DFT results

Compound & Case & Theory & Remark & Change in work function from the unmodified surface [eV] \\
\hline
clean Pt(111) surface after uptake of 5.0 Br atoms/nm² & 0.80 nm² cell & r²SCAN+rVV10 & r2SCAN+rVV10's magnetism here may be an artefact; this method missed its lab check on level shifts & -0.79 \\